DFT results

BaFeS2 (C2/c) by r2SCAN+rVV10 => calculated least direct gap 1.13 eV
Tl4BaTe3 (P4/ncc) by hybrid DFT (HSE06) => calculated least direct gap 1.08 eV
double perovskite NaLa$_{2}$IrO$_{6}$ by DFT (r2SCAN) => calculated least direct gap 0.43 eV
Rb$_{3}$LuBr$_{6}$ (P2$_{1}$/c, No. 14) by DFT-PBE => calculated least direct gap 4.43 eV
beta-ZnC$_{2}$O$_{4}$ by hybrid DFT (HSE06) => calculated least direct gap 5.19 eV
SeO2 (Cmce) by r2SCAN+rVV10 => calculated least direct gap 4.24 eV
NaClO$_{4}$ (F$\bar{4}$3m, No. 216) by DFT-PBE => calculated least direct gap 4.47 eV
Cs2TlScF6 (P21/c) by hybrid DFT (HSE06) => calculated least direct gap 6.65 eV